{"compound": "(100)-oriented germanium with a bare surface of tilted dimers in p(2×2) periodicity", "system": "etch step Br2(g) → 2 Br (each on 1 Ge) (Br2 breaking its Br-Br bond), 1.28 nm² supercell", "method": "HSE06-D3(BJ)//r2SCAN+rVV10", "remark": "not checked against measurements", "energy change for the same dissociation from isolated reactants to the lowest-energy product found, in any bonding arrangement [eV]": -4.08}
{"compound": "hydroxylated hexagonal La2O3(0001), with 10.0 OH per nm²", "system": "etch step HBr(g) → Br (on 2 La) + H (on 1 OH) (HBr splitting its H-Br bond, starting over La and O), 1.20 nm² supercell", "method": "r2SCAN+rVV10", "remark": "not checked against measurements; other bonds change too; the surface has many forms, and lower ones may exist; the surface is metastable, as it has a lower form", "energy change for the same dissociation from isolated reactants to the lowest-energy product found, in any bonding arrangement [eV]": -2.35}
{"compound": "bare rhenium (0001) facet", "system": "etch step CCl4(g) → CCl3 (on 2 Re) + Cl (on 3 Re), where the CCl3 is held only through its Cl, with no bond from its C to the surface (CCl4 breaking its C-Cl bond), surface unit cell of 1.05 nm²", "method": "RPBE//r2SCAN+rVV10", "remark": "not checked against measurements", "energy change for the same dissociation on going from isolated reactants to the most stable product identified (whose bonding need not match the equation) [eV]": -1.85}